First-principles data

## tetragonal Ca$_{2}$CuNiN$_{2}$ (P4$_{2}$/mnm, No. 136)
DFT (r2SCAN) results
largest atomic moment: 0.64 μB
magnetisation: 0.13 T
size of the spin polarisation at Fermi level: 100 %
lead of parallel spins over the best other order: 9 meV per magnetic atom

## tetragonal palladium(II) fluoride
DFT (r2SCAN) results
largest atomic moment: 1.33 μB
magnetisation: 0.00 T
lead of parallel spins over the best other order: -121 meV per magnetic atom

## trigonal AgPbUCl$_{6}$ (P-3, No. 147)
r2SCAN+rVV10 results
largest atomic moment: 2.74 μB
magnetisation: 0.00 T
lead of parallel spins over the best other order: -42 meV per magnetic atom

## orthorhombic FeTi$_{2}$O$_{6}$ (Fddd, No. 70)
r2SCAN+U results
largest atomic moment: 3.35 μB
magnetisation: 0.00 T
lead of parallel spins over the best other order: -7.9 meV per magnetic atom

## monoclinic vanadyl dibromide (C2, No. 5)
r2SCAN+rVV10 results
largest atomic moment: 0.71 μB
magnetisation: 0.00 T
lead of parallel spins over the best other order: -4 meV per magnetic atom

## orthorhombic SrMnP$_{2}$ (Cccm, No. 66)
DFT (r2SCAN) results
largest atomic moment: 3.50 μB
magnetisation: 0.00 T
size of the spin polarisation at Fermi level: 0.0 %
lead of parallel spins over the best other order: -175.5 meV per magnetic atom

## triclinic NiCrVO$_{7}$ (P1, No. 1)
r2SCAN+U results
remark: the magnetic order is undecided
largest atomic moment: 1.04 μB
magnetisation: 0.09 T
lead of parallel spins over the best other order: -1 meV per magnetic atom

## K2Fe2GeAs4 (P42/mcm)
DFT (r2SCAN) results
largest atomic moment: 3.18 μB
magnetisation: 0.00 T
lead of parallel spins over the best other order: -392 meV per magnetic atom

## RbMn4AsSe3 (Cmcm)
r2SCAN+rVV10 results
largest atomic moment: 4.00 μB
magnetisation: 0.00 T
lead of parallel spins over the best other order: -446 meV per magnetic atom

## NaCa2Cd (Fm-3m)
DFT (r2SCAN) results
largest atomic moment: 0.13 μB
magnetisation: 0.06 T
size of the spin polarisation at Fermi level: 5 %
lead of parallel spins over the best other order: 4 meV per magnetic atom

## rhombohedral V$_{3}$Tc$_{2}$F$_{15}$ (R32, No. 155)
r2SCAN+U results
largest atomic moment: 2.08 μB
magnetisation: 0.08 T
size of the spin polarisation at Fermi level: 100 %
lead of parallel spins over the best other order: -94 meV per magnetic atom

## triclinic NiAlF$_{6}$ (P-1, No. 2)
r2SCAN+U results
largest atomic moment: 0.97 μB
magnetisation: 0.00 T
lead of parallel spins over the best other order: -2 meV per magnetic atom

## rhombohedral RbRuBr$_{6}$ (R-3m, No. 166)
r2SCAN+rVV10 results
largest atomic moment: 1.78 μB
magnetisation: 0.00 T
lead of parallel spins over the best other order: -23.6 meV per magnetic atom

## tetragonal Ag$_{2}$MnF$_{4}$ (I4/mmm, No. 139)
r2SCAN+U results
largest atomic moment: 4.19 μB
magnetisation: 0.00 T
lead of parallel spins over the best other order: -23 meV per magnetic atom

## rhombohedral CuCr$_{2}$S$_{3}$Cl (R-3m, No. 166)
DFT-PBE results
largest atomic moment: 2.66 μB
magnetisation: 0.00 T
lead of parallel spins over the best other order: -2 meV per magnetic atom
measured: CuCr2S3Cl (spinel, Fd-3m): saturation moment per atom = 0.734 μB

## layered LiVO$_{2}$
DFT-PBE results
largest atomic moment: 1.23 μB
magnetisation: 0.00 T
size of the spin polarisation at Fermi level: 0.0 %
lead of parallel spins over the best other order: -120 meV per magnetic atom